DFT results

Task: estimate the HSE06 result for a V_N-Mn_Ga pair in wurtzite gallium nitride (charge 0, spin 5/2, about Cs symmetry, nucleus: Ga with 4 N at 1.91 to 1.95 Å, 3.16 Å from the atom with the most spin).
Answer: ⁶⁹Ga quadrupole coupling constant -9.37 MHz, η_EFG 0.61, integrated spin magnetization in the atom's Voronoi volume 0.009 electrons, s-orbital spin population in the atom's PAW sphere 0.003 electrons, site-projected net spin of p character (PAW sphere) 0.002 electrons and d-projected spin magnetization within the atom's PAW sphere 0.003 electrons

Q: What does PBEsol on HSE06 geometries give for an Os_Ga center in monoclinic gallium(III) oxide (charge +1, spin 1, on the Ga site with 6 O at a mean 2.00 Å, about Cs symmetry, nucleus: Ga with 6 O at 1.92 to 2.09 Å, 3.11 Å from the atom with the most spin, mean of 2 alike)?
A: The ⁶⁹Ga quadrupole coupling constant is 10.3 MHz and the integrated spin magnetization in the atom's Voronoi volume is -0.002 electrons.